Simulation summary

crystal; symmetry; system; functional; remark; result
alpha-quartz SiO2; P3221; F on O's site next to interstitial H, charge 0, atom: F with 1 Si at 1.59 Å, part of the defect; r2SCAN ΔSCF; such values missed their lab check, which had only other elements; "F 1s XPS chemical shift vs. F on the O site (q = +1) -3.91 eV; F 1s initial-state CLS vs. F_O (q = +1) -4.10 eV; F 1s XPS shift due to final-state effects (referenced to fluorine substituting for oxygen in the +1 charge state) 0.19 eV"
a-In-Ga-O (cation ratio In:Ga = 1:1); -; In atom (bonded to 5 O at 2.08 to 2.17 Å), pristine, quenched model 4; DFT-r2SCAN; "such values missed their lab check, which had only other elements; a learned potential made the glass"; "¹¹⁵In quadrupolar coupling constant C_Q 237 MHz; electric field gradient asymmetry parameter 0.65"
the aqueous equilibrium [ScCl(H2O)7]²⁺ ⇌ [ScCl(OH)(H2O)4]⁺ + 2 H2O + H⁺; -; -; ωB97M-V/SMD//B3LYP-D4 with 12 explicit outer waters plus a DLPNO-CCSD(T) correction found without them; "the same calculation in ωB97M-V/SMD missed its lab check; the method's mean absolute error on like measurements is 1.9 log units"; pKa (25 °C) 1.5
clean Si(001)-2×1; -; "reaction Si3H8(g) → Si2H5* + SiH3* (dissociative adsorption; the two halves go to facing atoms of two dimer rows) at whichever two nearby dimer atoms give the lowest path (bare Si and bare Si), 2.36 nm² cell"; r2SCAN+rVV10; not checked against measurements; "ΔE_ads before reaction (negative if bound) -0.78 eV; energy of the product at the best site found, relative to the separated reactants -2.81 eV"
gas-phase dissociative ionization e⁻ + Al(Me-amd) → Al⁺ + Me-amd + 2 e⁻; -; Me-amd: N,N'-dimethylacetamidinato; CCSD(T)//ωB97X-D3(BJ); not checked against measurements; thermochemical reaction threshold ΔE(0 K) 10.38 eV
second transition state in the aqueous cleavage of the Sn-O bond of Sn(OH)3-OIn(OH)2(H2O) (a cluster model of an oxide of In, Ga, Zn or Sn, such as IGZO or ITO) by oxalic acid; -; "3 further explicit waters, etchant at 1 mol/L, a path on which the metal first binds the new group; at this point: Sn-O breaks"; B3LYP-D4/C-PCM; -; "Sn–O distance to the leaving group 3.117 Å; imag. freq. (abs. value) 87 cm^-1"
bare Mo(110); -; "surface Mo atom (bonded to 10 Mo, and to N and Si of the adsorbate; 0.1 Å above the adsorbate-free surface's top heavy atom) beside intact adsorbed SiH3(NiPr2), coverage 0.89 per nm²"; r2SCAN ΔSCF on r2SCAN+rVV10 geometries; "its lab check passed, but had no case like this; at best metastable, as a reacted form is lower"; "Mo 3d5/2 BE (vs. EF, one-point calibration to experiment) 227.84 eV; XPS chemical shift of Mo 3d5/2 from the substrate component -0.05 eV; initial-state component of the Mo 3d5/2 binding energy shift with respect to the substrate line 0.09 eV; Mo 3d5/2 final-state shift vs. the substrate line -0.14 eV"
the reaction C2H4* → CH2CH* + H* on Ru(0001) precovered with 9.8 CH per nm²; -; 1.02 nm² cell; harmonic transition-state theory on RPBE//rev-vdW-DF2; any barrier to entering the layer is left out; log10 of the probability of reaction per impinging gas molecule at 300 °C, provided the layer does not block it -8.6
gaseous HfF3(NH3); -; name: amminetrifluorohafnium; ωB97M-V without VV10//ωB97X-D3(BJ); not checked against measurements; orientationally averaged static electronic polarizability 9.30 Å3
amorphous Si3N4 with 4.3 NH2 and 4.3 NH per nm²; -; reaction N-H* + Ru(dmbd)(CO)3 → N-Ru(CO)3(dmbd·H)* (Ru(dmbd)(CO)3 = tricarbonyl(2,3-dimethylbutadiene)ruthenium), 1.16 nm² cell; optB88-vdW//r2SCAN+rVV10; "not checked against measurements; its edge-sharing tetrahedra may be unusually reactive; one patch of a glass that a learned potential made; the slab has a lower form"; reaction energy to the adsorbed products, relative to the separated reactants 0.31 eV
RuCpEt(CO)2 adsorbed on diamond(100)-(2×1), with one H on each dimer atom; -; coverage 0.99 × 10¹⁴ cm⁻², molecular state; r2SCAN+rVV10; -; "net Bader charge of the adsorbate -0.02 e; adsorbate-induced shift of the vacuum level 0.12 eV"
InGaZnO₄; P2/m, no. 10; zinc-on-gallium antisite next to a nitrogen dopant on an oxygen site, Ga and Zn ordered in rows, charge +3, spin 1/2, on the O site with 1 Ga and 3 In at a mean 2.15 Å, about C1 symmetry, nucleus: In with 5 O at 2.05 to 2.27 Å and 1 N at 2.28 Å, 2.28 Å from the atom with the most spin; r2SCAN on HSE06 geometries; the isotropic part lacks core polarization; "isotropic part of the ¹¹⁵In hyperfine interaction 60.0 MHz; anisotropic ¹¹⁵In hyperfine interaction constant b (A∥ = a + 2b) 8.46 MHz"
the aqueous equilibrium [Au(OH)3(H2O)] ⇌ [Au(OH)4]⁻ + H⁺; -; -; ωB97M-V/SMD//B3LYP-D4 with 12 explicit outer waters plus a DLPNO-CCSD(T) correction found without them; "the same calculation in ωB97M-V/SMD missed its lab check; the method's mean absolute error on like measurements is 1.9 log units"; pKa (25 °C) 4.1
substrate-free film with 6 layers of cations cut parallel to (100) from a theta-phase Al₂O₃ crystal (C2/m); -; indexed with a = 11.8 Å, b = 2.9 Å, c = 5.6 Å, (2×1) slab, each surface with 2 adsorbed NH₃ per 33 Å²; r2SCAN+rVV10; "the same calculation in HSE06 missed its lab check; some molecules are loosely bound and turn easily; sensitive to the arrangement of H; the k-mesh can miss a band edge"; ionization energy from the bulk VBM averaged over both surfaces 4.96 eV
fluorine-doped silicate glass (SiOF) with 7 at% F (Si₃₆F₈O₆₈ supercell); -; reaction Si-O + HF → Si-F + H-O of one molecule with one Si-O bond, one typical site, d(Si–O) = 1.63 Å, ∠Si–O–Si = 130°, attacked Si coordination 4 O, leaving O coordination 2 Si, molecule not yet present; r2SCAN+rVV10; the glass is a bond-switching model; "atoms-in-molecules (AIM) charge on the Si undergoing attack 3.27 e; Bader effective charge of the departing O atom -1.63 e"
monoclinic HfO₂; -; oxygen monovacancy next to a lanthanum dopant on a hafnium site, charge 0, spin 1/2, on the O site with 3 Hf at a mean 2.08 Å, about C1 symmetry, nucleus: O with 3 Hf at 2.06 to 2.17 Å, 3.72 Å from the atom with the most spin; DD-PBE0 on HSE06 geometries; -; "¹⁷O hyperfine coupling (Axx + Ayy + Azz)/3 -9.86 MHz; anisotropic ¹⁷O hyperfine coupling constant b (A∥ = a + 2b) -1.92 MHz; ¹⁷O quadrupole coupling constant 1.55 MHz; atomic spin population (Voronoi partitioning) 0.042 electrons"
tetragonal P42/nmc HfO₂ with Gd substituting 12.5% of the cation sites and charge-compensating vacancies on 3.12% of the O sites; -; coherent with the (001) plane of the polar phase at 0% biaxial strain, in its own most stable orientation, one SQS supercell (Hf₂₈Gd₄O₆₂); r2SCAN+rVV10; the tetragonal cell is distorted, and is tetragonal only on average; "Bader charge of Gd (average) 2.22 e; Bader charge of Hf (average) 2.73 e; Bader charge of O (average) -1.37 e"
silylation channel of the gas-phase Rh(CH₂CHCH₂)(CO)₂ + SiH₄ reaction leading to Rh(SiH₃)(CO)₂ + CH₃CHCH₂; -; -; PBE0-D3(BJ)//ωB97X-D3(BJ); not checked against measurements; relative enthalpy ΔH of the singlet TS in step 2 of 2 at 298 K (separated reactants as zero) 39.6 kJ mol⁻¹
cuprostibite (Cu₂Sb); -; -; TASK; not checked against measurements; "resistivity–mean free path product for transport along a, constant-λ approximation 10.7 ×10⁻¹⁶ Ω m²; product of bulk resistivity and electron mean free path for current along c, with constant mean free path 14.6 ×10⁻¹⁶ Ω m²; orientation-averaged ρ₀λ figure of merit in the constant-mean-free-path approximation 11.7 ×10⁻¹⁶ Ω m²"
amorphous ZrO2; -; reaction Zr-O + NH3 → Zr-NH2 + H-O of one molecule with one Zr-O bond, at one 2.04 Å bond picked as typical, with the attacked Zr bonded to 6 O, and the leaving O to 3 Zr at angles of 106° and 142° to the bond; r2SCAN+rVV10; "a learned potential made the glass; the molecule splits at another bond first; the attacked bond doesn't fully break"; calculated Eg (supercell, Γ, product state) 3.69 eV
C₂H₄ on Al/Ni-terminated NiAl(110) in the presence of preadsorbed Al(CH₃) (6.4 × 10¹⁴ cm⁻²); -; supercell area of 0.94 nm²; RPBE//rev-vdW-DF2; "the same calculation in rev-vdW-DF2 missed its lab check on clean surfaces; it binds differently on the clean surface"; ΔΔE_ads vs. clean surface (positive = weaker binding) -0.04 eV
the gas-phase dissociation RhF2(NH2)⁺ → RhF(NH2) + F⁺; -; -; ωB97M-V//ωB97X-D3(BJ); "not checked against measurements; a ground state's spin is unsure"; dissociation energy D_0 11.04 eV
second transition state in the aqueous cleavage of the Si-F bond of Si(OH)3-F by water (helped by F⁻); -; "3 further explicit waters, etchant at 1 mol/L, associative path; at this point: H transfer"; ωB97M-V/SMD//B3LYP-D4; the vibrations don't confirm a saddle; "WBI of the Si–F bond to the leaving group 0.49; partial charge on the central Si from IAO population analysis 1.92 e; leaving F atom charge (IAO) -0.66 e"
amorphous In-Ga-Zn oxide (In:Ga:Zn = 2:2:1); -; O atom (bonded to 1 In, 1 Ga and 1 Zn at 1.86 to 2.12 Å), defect-free, quenched sample 7; HSE06 on r2SCAN geometries; "such values missed their lab check; a learned potential made the glass"; C_Q(¹⁷O) 4.23 MHz
O interstitial segregant at the (101)[010] symmetrical tilt grain boundary in CuAl₂ (θ phase); -; Γ = 1/0.92 atoms/nm²; DFT-r2SCAN; "not checked against measurements; a lower structure of the clean boundary exists"; "Rice-Wang embrittlement energy per solute atom, signed negative for embrittlers and positive for cohesion enhancers, solute at its lowest-energy site on either fracture surface 0.44 eV; change in ideal work of separation per area, solute in its most stable free-surface site on either side 0.08 J m⁻²; surface segregation energy from an interstitial site in bulk CuAl₂, solute at its most stable site on either fracture surface (negative if bound) -0.10 eV"
free-standing (100) film of 5 cation layers cut from body-centred tetragonal (P42/mnm) GaN; -; Miller indices referred to a 5.5 × 5.5 × 3.2 Å cell, clean surface; r2SCAN+rVV10; "not checked against measurements; the k-mesh can miss a band edge"; depth of the bulk conduction band minimum below the mean vacuum level of the two faces 3.66 eV
TiN(100) (clean surface); -; "reaction HfCl4 → HfCl3* + Cl* at a full inhibitor layer of aniline (bound by aniline → C6H6N* + ½ H2; 4.5 per nm²), less one molecule per cell,, surface cell area 1.78 nm²"; optB88-vdW//r2SCAN+rVV10; "not checked against measurements; from a constrained structure, not a true saddle; the top may be a constrained point on the way into the layer"; "transition-state energy referenced to the reactants at infinite separation -0.29 eV; ΔETS, inhibited minus uninhibited surface, each at its best site 1.55 eV"
gas-phase reaction LaCp3(thf) → LaCp3 + THF; -; thf: tetrahydrofuran; PBE0-D3(BJ); not checked against measurements; "ΔH_diss(298 K) of the bond 70.4 kJ mol⁻¹; reaction entropy at 298 K and 1 bar 167 J/(mol K)"
O-site N dopant in amorphous InGaZnO (In/Ga/Zn = 2/1/1); -; original O-site coordination: Ga, Zn and In at 1.79, 1.93 and 2.08 Å, respectively; DD-PBE0; "a learned potential made the glass; not checked against measurements, and a related check on crystals missed; a single hole may be bound too weakly; one site in one model"; effective U of the defect 0.58 eV
LuRu; Pm3̄m, no. 221; after r2SCAN structural relaxation; r2SCAN with spin–orbit coupling + Boltzmann transport with a constant mean free path; not checked against measurements; "orbital magnetoresistance with the field perpendicular to the current (three-axis average, field × mean free path = 100 T nm) 0.67 %; orbital magnetoresistance with the field perpendicular to the current (three-axis average, field × mean free path = 1000 T nm) 21 %; orbital magnetoresistance with field parallel to current (average of three axes, B times mean free path = 100 T nm) 0.25 %; orbital magnetoresistance with field parallel to current (average of three axes, B times mean free path = 1000 T nm) 7.7 %"
oxygen vacancy in amorphous indium–gallium–zinc oxide (In:Ga:Zn atomic ratio 10:1:1); -; -; HSE06 (relaxed in HSE06); "a learned potential made the glass; not checked against measurements"; sample-to-sample standard deviation of the long-range migration barrier out of the deepest site, charge state +2 0.09 eV
e + InBr₃(CO) → Br + InBr₂(CO)+ + 2e (dissociative ionization, gas phase); -; -; PBE0-D3(BJ)//ωB97X-D3(BJ); not checked against measurements; thermochemical reaction threshold ΔE(0 K) 10.69 eV